First-principles data

r²SCAN+rVV10 run on orthorhombic KAgS [Pnma, #62] finished: calculated electronic band gap = 2.50 eV
r²SCAN run on orthorhombic Mn2PdN [Pmmn, #59] finished: formation energy per atom = -0.49 eV/atom
r²SCAN run on tetragonal NbRh3Zn2 [P4/mmm, #123] finished: Re ε_r at 633 nm wavelength = 5.9, ε″(633 nm) = 20
r²SCAN run on orthorhombic LaAg6In6 [Immm, #71] finished: shortest Ag–Ag bond length = 2.86 angstrom, distance between the nearest silver and indium atoms = 2.88 angstrom, shortest In–In bond length = 2.98 angstrom, distance between the nearest lanthanum and indium atoms = 3.36 angstrom